Relaxed structures from a DFT study of these cases:
- MoF6 adsorbed on hydroxylated hexagonal La2O3(0001), with 10.0 OH per nm²
- the reaction MoF6 → MoF5* + F* on hydroxylated hexagonal La2O3(0001), with 10.0 OH per nm²
- the reaction O-H* + MoF6 → O-MoF5* + HF (with that O pulled off the surface in the product's settled form) on hydroxylated hexagonal La2O3(0001), with 10.0 OH per nm²

They can include metastable forms and reference structures, such as a clean host or a free molecule. Learned potentials proposed many of the starting structures, and made any amorphous part.

A slab (F6H12La36MoO60), relaxed in r2SCAN+rVV10 with the first 45 atoms held:
115
Lattice="11.7859 0 0 -5.893 10.2069 0 0 0 30" pbc="T T F"
O 1.963 1.134 6
O 5.892 1.134 6
O 9.82 1.134 6
O -0.001 4.536 6
O 3.927 4.536 6
O 7.856 4.536 6
O -1.966 7.938 6
O 1.963 7.938 6
O 5.892 7.938 6
La -0.001 2.267 6.603
La 3.928 2.267 6.603
La 7.856 2.267 6.603
La -1.965 5.67 6.603
La 1.963 5.67 6.603
La 5.892 5.67 6.603
La -3.93 9.072 6.603
La -0.001 9.072 6.603
La 3.928 9.072 6.603
O 3.926 0 8.106
O 7.855 0 8.106
O 11.784 0 8.106
O 1.962 3.402 8.106
O 5.891 3.402 8.106
O 9.82 3.402 8.106
O -0.002 6.805 8.106
O 3.926 6.805 8.106
O 7.855 6.805 8.106
La 1.96 1.131 9.585
La 5.888 1.131 9.585
La 9.817 1.131 9.585
La -0.005 4.533 9.585
La 3.924 4.533 9.585
La 7.853 4.533 9.585
La -1.969 7.936 9.585
La 1.96 7.936 9.585
La 5.888 7.936 9.585
O -0.004 2.265 10.241
O 3.924 2.265 10.241
O 7.853 2.265 10.241
O -1.968 5.668 10.241
O 1.96 5.668 10.241
O 5.889 5.668 10.241
O -3.933 9.07 10.241
O -0.004 9.07 10.241
O 3.924 9.07 10.241
O 5.904 1.029 12.036
O 1.892 1.165 12.048
O 9.873 1.167 12.035
O 5.897 7.943 11.962
O 3.991 4.566 12.07
O 7.791 4.554 12.079
O -1.945 7.899 12.129
O 1.92 7.895 12.147
O -0.008 4.584 12.241
La 3.915 2.215 12.692
La 7.87 2.223 12.674
La 2.063 5.625 12.747
La 5.893 5.778 12.722
La -0.018 9.052 12.664
La -0.013 2.267 12.763
La -2.076 5.642 12.764
La -3.982 9.099 12.759
La 3.984 9.1 12.763
O 5.901 2.784 14.205
O -4.075 7.145 14.242
O 9.219 3.206 14.329
O 2.594 3.259 14.347
O 4.053 7.233 14.296
O 5.874 9.871 14.276
O 3.691 0.251 14.421
O 8.231 0.12 14.542
H 5.885 3.669 14.664
O 0.021 8.698 15.042
O -1.713 5.843 15.135
O 1.716 5.862 15.12
O 0.01 2.465 15.187
O 5.87 5.168 15.24
La 5.873 0.816 15.695
La 5.958 7.736 15.706
La 1.963 1.386 15.804
La 9.828 1.423 15.812
La 3.703 4.627 15.903
La 8.076 4.615 15.875
La 2.093 7.973 15.861
La -2.009 7.979 15.996
La 0.003 4.657 16.164
O -4.027 9.312 16.624
O 4.233 2.303 16.747
O 7.5 2.333 16.711
O 7.86 6.599 17.238
O 3.906 6.698 17.163
O 4.437 9.371 17.23
O -1.895 3.691 17.309
O 0.04 6.893 17.266
O 1.88 3.587 17.362
H 7.737 2.154 17.629
H -4.206 9.29 17.576
O -1.125 9.695 17.607
F -0.014 1.108 17.719
H 4.173 2.306 17.707
O 1.352 9.618 17.73
H 0.357 9.561 17.962
H 4.044 6.929 18.091
H 9.849 3.239 18.159
H 7.755 6.743 18.183
H 0.064 7.155 18.19
F 9.436 1.19 18.324
H 1.787 3.381 18.297
H -1.697 10.081 18.274
H 1.876 9.863 18.509
Mo 4.856 9.927 18.842
F -5.072 9.561 19.082
F 4.973 8.111 19.407
F 3.228 9.577 19.754
F 11.054 0.983 20.194

A slab (F6H12La36MoO60), relaxed in r2SCAN+rVV10 with the first 45 atoms held:
115
Lattice="11.7859 0 0 -5.893 10.2069 0 0 0 30" pbc="T T F"
O 1.963 1.134 6
O 5.892 1.134 6
O 9.82 1.134 6
O -0.001 4.536 6
O 3.927 4.536 6
O 7.856 4.536 6
O -1.966 7.938 6
O 1.963 7.938 6
O 5.892 7.938 6
La -0.001 2.267 6.603
La 3.928 2.267 6.603
La 7.856 2.267 6.603
La -1.965 5.67 6.603
La 1.963 5.67 6.603
La 5.892 5.67 6.603
La -3.93 9.072 6.603
La -0.001 9.072 6.603
La 3.928 9.072 6.603
O 3.926 0 8.106
O 7.855 0 8.106
O 11.784 0 8.106
O 1.962 3.402 8.106
O 5.891 3.402 8.106
O 9.82 3.402 8.106
O -0.002 6.805 8.106
O 3.926 6.805 8.106
O 7.855 6.805 8.106
La 1.96 1.131 9.585
La 5.888 1.131 9.585
La 9.817 1.131 9.585
La -0.005 4.533 9.585
La 3.924 4.533 9.585
La 7.853 4.533 9.585
La -1.969 7.936 9.585
La 1.96 7.936 9.585
La 5.888 7.936 9.585
O -0.004 2.265 10.241
O 3.924 2.265 10.241
O 7.853 2.265 10.241
O -1.968 5.668 10.241
O 1.96 5.668 10.241
O 5.889 5.668 10.241
O -3.933 9.07 10.241
O -0.004 9.07 10.241
O 3.924 9.07 10.241
O 5.87 1.033 12.024
O 1.894 1.163 12.032
O 9.893 1.18 12.038
O 5.882 7.94 11.962
O 3.96 4.574 12.106
O 7.784 4.573 12.067
O -1.897 7.874 12.123
O 1.948 7.902 12.126
O -0.004 4.57 12.274
La 3.894 2.226 12.666
La 7.858 2.223 12.68
La 5.887 5.779 12.71
La -3.954 9.08 12.729
La 0.013 9.057 12.674
La 3.986 9.119 12.738
La -0.001 2.255 12.802
La -2.072 5.631 12.765
La 2.034 5.645 12.785
O 5.845 2.771 14.167
O 2.411 3.202 14.274
O 9.178 3.273 14.331
O -3.978 7.151 14.27
O 4.017 7.326 14.319
O 6.089 9.862 14.254
O 3.609 0.071 14.447
O 8.136 0.246 14.398
H 5.87 3.652 14.625
O 0.042 8.649 15.041
O 5.833 5.191 15.136
O 1.724 5.825 15.219
O -1.645 5.867 15.173
O -0.148 2.335 15.339
La 5.893 0.788 15.7
La 1.883 1.289 15.687
La 5.902 7.8 15.72
La 8.035 4.721 15.817
La 9.563 1.42 15.918
La 3.685 4.566 15.861
La -2.081 7.99 15.854
La 2.176 8.007 15.947
La -0.012 4.535 16.164
O 4.157 2.242 16.58
O 7.298 2.552 16.669
O 4.48 9.488 16.824
O 4.095 6.609 17.12
O -3.867 9.527 17.114
O 7.725 6.711 17.158
F 0.024 7.156 17.222
O 1.892 3.426 17.31
O -2.014 3.565 17.326
O 1.673 10.05 17.282
H 3.978 2.197 17.524
H 7.439 2.388 17.607
H 4.165 9.319 17.719
O -1.345 9.937 17.688
H -2.333 9.902 17.776
H -4.233 9.066 17.874
H 3.837 6.68 18.046
H -3.721 6.747 18.06
H 1.708 3.584 18.242
H 1.461 9.887 18.207
H -1.893 3.768 18.259
F 1.894 7.079 18.514
H -0.929 9.523 18.47
F -0.006 5.084 18.626
F -1.808 7.163 18.563
Mo 0.055 6.989 19.29
O 0.096 8.668 19.522
F 1.215 6.43 20.635
F -1.093 6.488 20.67

A slab (F6H12La36MoO60), relaxed in r2SCAN+rVV10 with the first 45 atoms held:
115
Lattice="11.7859 0 0 -5.893 10.2069 0 0 0 30" pbc="T T F"
O 1.963 1.134 6
O 5.892 1.134 6
O 9.82 1.134 6
O -0.001 4.536 6
O 3.927 4.536 6
O 7.856 4.536 6
O -1.966 7.938 6
O 1.963 7.938 6
O 5.892 7.938 6
La -0.001 2.267 6.603
La 3.928 2.267 6.603
La 7.856 2.267 6.603
La -1.965 5.67 6.603
La 1.963 5.67 6.603
La 5.892 5.67 6.603
La -3.93 9.072 6.603
La -0.001 9.072 6.603
La 3.928 9.072 6.603
O 3.926 0 8.106
O 7.855 0 8.106
O 11.784 0 8.106
O 1.962 3.402 8.106
O 5.891 3.402 8.106
O 9.82 3.402 8.106
O -0.002 6.805 8.106
O 3.926 6.805 8.106
O 7.855 6.805 8.106
La 1.96 1.131 9.585
La 5.888 1.131 9.585
La 9.817 1.131 9.585
La -0.005 4.533 9.585
La 3.924 4.533 9.585
La 7.853 4.533 9.585
La -1.969 7.936 9.585
La 1.96 7.936 9.585
La 5.888 7.936 9.585
O -0.004 2.265 10.241
O 3.924 2.265 10.241
O 7.853 2.265 10.241
O -1.968 5.668 10.241
O 1.96 5.668 10.241
O 5.889 5.668 10.241
O -3.933 9.07 10.241
O -0.004 9.07 10.241
O 3.924 9.07 10.241
O 5.892 1.049 12.016
O 1.897 1.162 12.027
O 9.876 1.167 12.024
O 5.891 7.941 11.952
O 3.989 4.561 12.092
O 7.793 4.564 12.088
O -1.932 7.905 12.118
O 1.923 7.902 12.12
O -0.01 4.563 12.272
La 3.91 2.213 12.694
La 7.868 2.219 12.694
La 2.054 5.639 12.738
La 5.89 5.786 12.735
La -0.004 9.075 12.668
La 3.97 9.098 12.746
La -0.005 2.232 12.802
La -2.069 5.646 12.751
La -3.979 9.096 12.753
O 5.887 2.786 14.209
O 5.865 9.886 14.162
O 2.502 3.215 14.326
O 9.27 3.221 14.331
O -4.057 7.185 14.268
O 4.057 7.169 14.267
O 3.615 0.224 14.423
O 8.158 0.206 14.408
H 5.898 3.655 14.685
O -0.013 8.693 15.001
O -1.722 5.846 15.125
O 1.692 5.849 15.093
O -0.006 2.3 15.29
O 5.903 5.189 15.252
La 5.885 7.747 15.75
La 5.899 0.791 15.788
La 9.726 1.356 15.843
La 3.694 4.662 15.819
La 2.06 1.381 15.857
La 8.089 4.649 15.868
La -2.046 8.014 15.948
La 2.055 8.012 15.91
La -0.003 4.616 16.074
O 4.27 2.399 16.73
O 7.516 2.409 16.727
O -4.18 9.325 16.678
O 4.233 9.329 16.711
O 0.029 6.863 17.244
O 1.879 3.654 17.318
O 3.881 6.595 17.25
O 7.892 6.613 17.282
O -1.854 3.625 17.356
O 1.554 9.848 17.436
O -1.295 9.758 17.504
H 7.605 2.118 17.642
H -4.181 9.122 17.62
H 3.917 9.271 17.62
H 4.128 2.348 17.681
F -0.173 1.226 18.022
H 0.805 9.662 18.021
H -1.877 10.165 18.15
H 3.883 6.7 18.205
H 7.863 6.664 18.241
H -0.016 7.124 18.168
H -1.942 3.527 18.308
H 1.907 3.615 18.278
F 2.267 1.105 18.817
F -5.286 9.343 19.413
Mo 0.593 0.981 19.713
F 0.621 2.824 19.943
F 10.689 0.866 20.445
F 1.441 0.747 21.32

A slab (F6H12La36MoO60), relaxed in r2SCAN+rVV10 with the first 45 atoms held:
115
Lattice="11.7859 0 0 -5.893 10.2069 0 0 0 30" pbc="T T F"
O 1.963 1.134 6
O 5.892 1.134 6
O 9.82 1.134 6
O -0.001 4.536 6
O 3.927 4.536 6
O 7.856 4.536 6
O -1.966 7.938 6
O 1.963 7.938 6
O 5.892 7.938 6
La -0.001 2.267 6.603
La 3.928 2.267 6.603
La 7.856 2.267 6.603
La -1.965 5.67 6.603
La 1.963 5.67 6.603
La 5.892 5.67 6.603
La -3.93 9.072 6.603
La -0.001 9.072 6.603
La 3.928 9.072 6.603
O 3.926 0 8.106
O 7.855 0 8.106
O 11.784 0 8.106
O 1.962 3.402 8.106
O 5.891 3.402 8.106
O 9.82 3.402 8.106
O -0.002 6.805 8.106
O 3.926 6.805 8.106
O 7.855 6.805 8.106
La 1.96 1.131 9.585
La 5.888 1.131 9.585
La 9.817 1.131 9.585
La -0.005 4.533 9.585
La 3.924 4.533 9.585
La 7.853 4.533 9.585
La -1.969 7.936 9.585
La 1.96 7.936 9.585
La 5.888 7.936 9.585
O -0.004 2.265 10.241
O 3.924 2.265 10.241
O 7.853 2.265 10.241
O -1.968 5.668 10.241
O 1.96 5.668 10.241
O 5.889 5.668 10.241
O -3.933 9.07 10.241
O -0.004 9.07 10.241
O 3.924 9.07 10.241
O 5.905 1.034 12.028
O 9.878 1.163 12.037
O 5.896 7.95 11.963
O 1.886 1.159 12.051
O 3.993 4.571 12.078
O 7.791 4.552 12.085
O -1.948 7.9 12.133
O 1.92 7.896 12.147
O -0.009 4.579 12.238
La 3.916 2.214 12.687
La 7.871 2.216 12.675
La 2.061 5.627 12.738
La 5.896 5.788 12.733
La -0.019 9.059 12.662
La -0.013 2.266 12.763
La -2.076 5.64 12.751
La -3.985 9.094 12.763
La 3.983 9.095 12.775
O 5.902 2.789 14.209
O -4.089 7.15 14.248
O 2.565 3.248 14.331
O 9.228 3.183 14.334
O 4.068 7.232 14.315
O 5.851 9.856 14.31
O 3.715 0.267 14.392
O 8.207 0.146 14.527
H 5.897 3.677 14.662
O 0.028 8.696 15.034
O -1.707 5.817 15.112
O 1.723 5.856 15.106
O 0.008 2.435 15.204
O 5.883 5.168 15.239
La 5.883 0.816 15.689
La 5.962 7.752 15.749
La 1.978 1.374 15.791
La 9.825 1.412 15.808
La 3.713 4.621 15.869
La 8.085 4.612 15.869
La 2.075 7.96 15.879
La -1.995 7.955 15.973
La 0.018 4.638 16.134
O -3.922 9.314 16.569
O 4.247 2.311 16.738
O 7.532 2.312 16.733
O 3.913 6.629 17.174
O 7.894 6.589 17.219
O 4.006 9.302 17.203
O -1.877 3.712 17.301
O 0.056 6.871 17.254
O 1.869 3.55 17.353
H -4.268 9.254 17.47
F -0.023 0.708 17.63
O -1.178 9.685 17.591
H 7.733 2.168 17.665
H 4.184 2.305 17.698
O 1.255 9.62 17.732
H 0.243 9.566 17.938
H 3.99 6.826 18.116
H 7.732 6.798 18.143
H 9.861 3.29 18.164
H 0.066 7.135 18.178
H -1.783 10.06 18.233
H 1.862 3.425 18.306
F 9.642 1.311 18.43
F 6.214 8.695 18.484
H 1.74 9.849 18.541
Mo 4.598 9.757 18.784
F 4.323 8.061 19.579
F 2.977 9.866 19.785
F 11.465 0.396 20.137

A slab (F6H12La36MoO60), relaxed in r2SCAN+rVV10 with the first 45 atoms held:
115
Lattice="11.7859 0 0 -5.893 10.2069 0 0 0 30" pbc="T T F"
O 1.963 1.134 6
O 5.892 1.134 6
O 9.82 1.134 6
O -0.001 4.536 6
O 3.927 4.536 6
O 7.856 4.536 6
O -1.966 7.938 6
O 1.963 7.938 6
O 5.892 7.938 6
La -0.001 2.267 6.603
La 3.928 2.267 6.603
La 7.856 2.267 6.603
La -1.965 5.67 6.603
La 1.963 5.67 6.603
La 5.892 5.67 6.603
La -3.93 9.072 6.603
La -0.001 9.072 6.603
La 3.928 9.072 6.603
O 3.926 0 8.106
O 7.855 0 8.106
O 11.784 0 8.106
O 1.962 3.402 8.106
O 5.891 3.402 8.106
O 9.82 3.402 8.106
O -0.002 6.805 8.106
O 3.926 6.805 8.106
O 7.855 6.805 8.106
La 1.96 1.131 9.585
La 5.888 1.131 9.585
La 9.817 1.131 9.585
La -0.005 4.533 9.585
La 3.924 4.533 9.585
La 7.853 4.533 9.585
La -1.969 7.936 9.585
La 1.96 7.936 9.585
La 5.888 7.936 9.585
O -0.004 2.265 10.241
O 3.924 2.265 10.241
O 7.853 2.265 10.241
O -1.968 5.668 10.241
O 1.96 5.668 10.241
O 5.889 5.668 10.241
O -3.933 9.07 10.241
O -0.004 9.07 10.241
O 3.924 9.07 10.241
O 5.887 1.046 12.009
O 1.895 1.164 12.03
O 9.885 1.181 12.034
O 5.888 7.949 11.959
O 3.97 4.571 12.1
O 7.783 4.572 12.077
O -1.914 7.88 12.114
O 1.94 7.897 12.125
O -0.004 4.559 12.266
La 3.906 2.214 12.682
La 7.851 2.22 12.689
La 5.887 5.791 12.727
La -3.952 9.081 12.746
La 0.005 9.067 12.663
La 3.977 9.116 12.743
La -0.002 2.241 12.809
La -2.069 5.632 12.768
La 2.044 5.634 12.768
O 5.847 2.766 14.2
O 6.051 9.903 14.21
O 2.488 3.171 14.332
O 9.192 3.253 14.329
O -4.033 7.145 14.285
O 4.034 7.315 14.311
O 3.636 0.145 14.399
O 8.144 0.24 14.372
H 5.872 3.651 14.642
O 0.035 8.635 14.984
O 5.835 5.202 15.167
O -1.683 5.816 15.15
O 1.754 5.768 15.161
O -0.127 2.333 15.333
La 1.938 1.287 15.719
La 5.909 7.798 15.749
La 5.882 0.752 15.756
La 8.029 4.71 15.843
La 9.582 1.396 15.902
La 3.712 4.548 15.907
La 2.11 7.97 15.897
La -1.996 7.987 15.956
La -0.002 4.608 16.198
O 4.142 2.2 16.712
O 7.399 2.475 16.671
O 4.415 9.457 16.769
O -4.083 9.371 16.851
O 3.892 6.643 17.197
O 7.896 6.661 17.29
O 0.066 6.862 17.276
O 1.736 9.931 17.329
O 1.828 3.503 17.384
O -1.94 3.615 17.386
O -1.107 9.644 17.546
H 7.436 2.312 17.621
H 3.961 9.331 17.61
H 4.093 2.228 17.674
H -4.091 8.958 17.72
F 5.708 4.458 17.99
H 1.081 9.835 18.033
H -0.012 7.289 18.134
H -1.781 10.091 18.064
H 7.857 6.487 18.236
H 3.97 6.639 18.157
H 2.072 3.382 18.306
H 9.618 3.605 18.32
F 6.761 2.676 19.565
F 4.181 3.141 19.6
Mo 5.715 4.191 19.846
F 7.273 5.21 19.925
F 4.678 5.723 20.021
F 5.669 3.938 21.658

A slab (F6H12La36MoO60), relaxed in r2SCAN+rVV10 with the first 45 atoms held:
115
Lattice="11.7859 0 0 -5.893 10.2069 0 0 0 30" pbc="T T F"
O 1.963 1.134 6
O 5.892 1.134 6
O 9.82 1.134 6
O -0.001 4.536 6
O 3.927 4.536 6
O 7.856 4.536 6
O -1.966 7.938 6
O 1.963 7.938 6
O 5.892 7.938 6
La -0.001 2.267 6.603
La 3.928 2.267 6.603
La 7.856 2.267 6.603
La -1.965 5.67 6.603
La 1.963 5.67 6.603
La 5.892 5.67 6.603
La -3.93 9.072 6.603
La -0.001 9.072 6.603
La 3.928 9.072 6.603
O 3.926 0 8.106
O 7.855 0 8.106
O 11.784 0 8.106
O 1.962 3.402 8.106
O 5.891 3.402 8.106
O 9.82 3.402 8.106
O -0.002 6.805 8.106
O 3.926 6.805 8.106
O 7.855 6.805 8.106
La 1.96 1.131 9.585
La 5.888 1.131 9.585
La 9.817 1.131 9.585
La -0.005 4.533 9.585
La 3.924 4.533 9.585
La 7.853 4.533 9.585
La -1.969 7.936 9.585
La 1.96 7.936 9.585
La 5.888 7.936 9.585
O -0.004 2.265 10.241
O 3.924 2.265 10.241
O 7.853 2.265 10.241
O -1.968 5.668 10.241
O 1.96 5.668 10.241
O 5.889 5.668 10.241
O -3.933 9.07 10.241
O -0.004 9.07 10.241
O 3.924 9.07 10.241
O 5.875 1.018 12.022
O 1.894 1.177 12.028
O 9.891 1.187 12.039
O 5.886 7.948 11.96
O 3.973 4.575 12.101
O 7.774 4.574 12.072
O -0.005 4.553 12.215
O -1.903 7.874 12.153
O 1.947 7.898 12.157
La 3.909 2.22 12.67
La 7.846 2.218 12.679
La -2.055 5.604 12.748
La 5.883 5.787 12.724
La -3.968 9.106 12.722
La 0.011 9.051 12.689
La 3.995 9.132 12.729
La -0.004 2.254 12.816
La 2.023 5.614 12.771
O 5.851 2.756 14.185
O -5.719 9.959 14.226
O 2.478 3.202 14.281
O 9.146 3.256 14.325
O -4.025 7.189 14.296
O 4.078 7.341 14.328
O 3.619 0.08 14.431
O 8.13 0.217 14.403
H 5.872 3.628 14.655
O -1.643 5.855 15.107
O 0.033 8.597 15.106
O 5.834 5.194 15.18
O 1.723 5.826 15.155
O -0.126 2.475 15.374
La 5.905 0.773 15.736
La 1.872 1.353 15.698
La 8.044 4.728 15.822
La 5.904 7.811 15.761
La -2.143 8.013 15.756
La 2.215 8.044 15.842
La 9.607 1.471 15.898
La 3.676 4.583 15.877
La -0.013 4.691 16.325
O 4.165 2.224 16.615
O 7.32 2.535 16.669
O 4.529 9.547 16.809
O -3.873 9.554 17.086
O 4.016 6.673 17.155
O 7.781 6.731 17.193
O 1.922 3.476 17.322
O -2.039 3.6 17.335
O 1.709 10.005 17.291
H 3.981 2.213 17.56
H 7.48 2.395 17.609
F 1.192 6.747 17.747
F -1.115 6.815 17.72
H 4.142 9.379 17.676
O -1.314 9.829 17.68
H -2.295 9.854 17.788
H -4.255 9.121 17.855
H -3.678 6.702 18.099
H 3.761 6.677 18.085
H 1.454 9.819 18.201
H 1.746 3.617 18.259
H -1.923 3.782 18.274
H -0.896 9.327 18.411
F -0.021 4.795 18.881
O 0.078 8.4 19.435
Mo 0.045 6.706 19.487
F 1.838 6.313 19.931
F -1.777 6.418 19.912
F 0.03 6.513 21.337

A slab (H12La36O60), relaxed in r2SCAN+rVV10 with the first 45 atoms held:
108
Lattice="11.7859 0 0 -5.893 10.2069 0 0 0 30" pbc="T T F"
O 1.963 1.134 6
O 5.892 1.134 6
O 9.82 1.134 6
O -0.001 4.536 6
O 3.927 4.536 6
O 7.856 4.536 6
O -1.966 7.938 6
O 1.963 7.938 6
O 5.892 7.938 6
La -0.001 2.267 6.603
La 3.928 2.267 6.603
La 7.856 2.267 6.603
La -1.965 5.67 6.603
La 1.963 5.67 6.603
La 5.892 5.67 6.603
La -3.93 9.072 6.603
La -0.001 9.072 6.603
La 3.928 9.072 6.603
O 3.926 0 8.106
O 7.855 0 8.106
O 11.784 0 8.106
O 1.962 3.402 8.106
O 5.891 3.402 8.106
O 9.82 3.402 8.106
O -0.002 6.805 8.106
O 3.926 6.805 8.106
O 7.855 6.805 8.106
La 1.96 1.131 9.585
La 5.888 1.131 9.585
La 9.817 1.131 9.585
La -0.005 4.533 9.585
La 3.924 4.533 9.585
La 7.853 4.533 9.585
La -1.969 7.936 9.585
La 1.96 7.936 9.585
La 5.888 7.936 9.585
O -0.004 2.265 10.241
O 3.924 2.265 10.241
O 7.853 2.265 10.241
O -1.968 5.668 10.241
O 1.96 5.668 10.241
O 5.889 5.668 10.241
O -3.933 9.07 10.241
O -0.004 9.07 10.241
O 3.924 9.07 10.241
O 5.883 1.046 12.018
O 1.903 1.178 12.041
O 9.876 1.154 12.039
O 5.889 7.94 11.955
O 3.992 4.563 12.071
O 7.798 4.581 12.093
O -1.93 7.904 12.139
O 1.915 7.89 12.119
O -0.008 4.56 12.279
La 3.919 2.23 12.666
La 7.868 2.225 12.673
La 5.878 5.791 12.744
La 0.007 9.071 12.672
La 3.966 9.072 12.725
La -0.009 2.225 12.797
La -2.058 5.642 12.752
La 2.067 5.636 12.757
La -3.997 9.101 12.753
O 5.847 9.955 14.14
O 5.915 2.804 14.208
O 4.032 7.07 14.204
O 8.019 0.199 14.346
O 2.575 3.244 14.343
O 9.243 3.219 14.337
O -4.067 7.275 14.325
O 3.68 0.271 14.445
H 5.873 3.689 14.671
O 1.656 5.834 15.143
O -0.044 8.697 15.062
O -1.773 5.824 15.156
O 0.033 2.366 15.349
O 5.907 5.16 15.255
La 5.877 0.814 15.644
La 9.824 1.161 15.697
La 2.068 1.423 15.802
La 8.072 4.578 15.839
La 3.689 4.704 15.839
La 5.8 7.848 15.762
La -2.1 7.987 15.944
La 2.075 7.995 15.92
La -0.048 4.612 16.14
O 4.023 9.244 16.454
O 4.31 2.411 16.728
O -4.235 9.44 16.84
O 7.638 1.994 16.899
O 3.881 6.545 17.308
O 7.877 6.621 17.27
O -0.09 6.831 17.314
O 1.832 3.565 17.376
O -2.007 3.571 17.46
H 8.184 2.43 17.571
O -1.244 9.764 17.552
H 4.35 2.375 17.689
H -4.189 9.065 17.725
O 1.251 9.524 17.881
H 7.495 0.219 17.957
H 0.24 9.587 17.972
H 3.892 7.122 18.076
H 7.895 6.51 18.224
H -0.058 7.147 18.221
H -1.823 10.195 18.185
H 2.102 3.651 18.294
H -1.861 3.671 18.404

A slab (F6H12La36MoO60), relaxed in r2SCAN+rVV10 with the first 45 atoms held:
115
Lattice="11.7859 0 0 -5.893 10.2069 0 0 0 30" pbc="T T F"
O 1.963 1.134 6
O 5.892 1.134 6
O 9.82 1.134 6
O -0.001 4.536 6
O 3.927 4.536 6
O 7.856 4.536 6
O -1.966 7.938 6
O 1.963 7.938 6
O 5.892 7.938 6
La -0.001 2.267 6.603
La 3.928 2.267 6.603
La 7.856 2.267 6.603
La -1.965 5.67 6.603
La 1.963 5.67 6.603
La 5.892 5.67 6.603
La -3.93 9.072 6.603
La -0.001 9.072 6.603
La 3.928 9.072 6.603
O 3.926 0 8.106
O 7.855 0 8.106
O 11.784 0 8.106
O 1.962 3.402 8.106
O 5.891 3.402 8.106
O 9.82 3.402 8.106
O -0.002 6.805 8.106
O 3.926 6.805 8.106
O 7.855 6.805 8.106
La 1.96 1.131 9.585
La 5.888 1.131 9.585
La 9.817 1.131 9.585
La -0.005 4.533 9.585
La 3.924 4.533 9.585
La 7.853 4.533 9.585
La -1.969 7.936 9.585
La 1.96 7.936 9.585
La 5.888 7.936 9.585
O -0.004 2.265 10.241
O 3.924 2.265 10.241
O 7.853 2.265 10.241
O -1.968 5.668 10.241
O 1.96 5.668 10.241
O 5.889 5.668 10.241
O -3.933 9.07 10.241
O -0.004 9.07 10.241
O 3.924 9.07 10.241
O 5.893 1.062 12.018
O 9.897 1.176 12.029
O 5.893 7.915 11.952
O 1.883 1.165 12.059
O 3.979 4.57 12.08
O 7.809 4.563 12.093
O -1.942 7.912 12.115
O 1.905 7.895 12.131
O -0.009 4.548 12.288
La -0.015 9.086 12.647
La 3.904 2.225 12.706
La 7.879 2.217 12.676
La 2.047 5.635 12.741
La 5.898 5.757 12.712
La -3.995 9.093 12.749
La 3.975 9.101 12.744
La -0.009 2.23 12.841
La -2.058 5.665 12.753
O 5.906 2.827 14.167
O -4.057 7.128 14.242
O 5.86 9.776 14.195
O 3.983 7.243 14.324
O 8.198 0.221 14.397
O 3.702 0.294 14.445
O 9.278 3.198 14.364
O 2.549 3.257 14.387
H 5.873 3.671 14.682
O 0.01 8.707 14.987
O -1.687 5.874 15.123
O 1.662 5.854 15.105
O 5.853 5.228 15.248
O 0 2.28 15.391
La 5.885 0.841 15.725
La 5.948 7.78 15.666
La 8.075 4.716 15.829
La 2.033 7.991 15.825
La 2.104 1.425 15.923
La 9.656 1.444 15.86
La 3.685 4.726 15.892
La -1.989 8.028 15.991
La -0.014 4.6 16.114
O -4.128 9.328 16.62
O 4.322 2.489 16.729
O 7.473 2.479 16.683
O 0.051 6.931 17.249
O 3.911 6.869 17.184
F 1.88 9.971 17.203
O -1.906 3.723 17.33
O 7.904 6.638 17.256
O 4.822 9.628 17.305
O 1.892 3.707 17.392
O -1.369 9.896 17.424
H 7.398 2.33 17.638
H -4.001 9.214 17.569
H 4.366 2.308 17.675
H 3.898 7.004 18.137
H 9.696 3.441 18.229
H 7.785 6.774 18.2
H 0.071 7.116 18.193
H 1.918 3.511 18.332
H -0.984 10.051 18.293
F 0.629 1.061 18.428
H 7.192 0.469 18.614
F 9.753 1.272 18.712
Mo 5.131 10.079 18.949
O 6.63 1.082 19.134
F 6.448 8.804 19.29
F 3.867 8.924 19.666
H 7.043 1.141 19.999
F 11.213 0.64 20.667
